DFT results

[HSE06] SrPtGa (P6̄m2, #187), silicon incorporated on the gallium sublattice, substituted fraction x = 1/8: average DOS within approximately ±0.4 eV of the Fermi level = 0.507 states/eV per atom
[vdW-DF2] CaCuIn2 (Cmcm), Zr substituting for Ca, 1 in 8: average DOS within approximately ±0.4 eV of the Fermi level = 0.410 states/eV per atom
[HSE03] SrMg₆In₆ (C2/m, #12): average DOS within approximately ±0.4 eV of the Fermi level = 0.351 states/eV per atom
[PBEsol] InCuGa₂O₄ (C2/m, #12): average DOS within approximately ±0.4 eV of the Fermi level = 0.117 states/eV per atom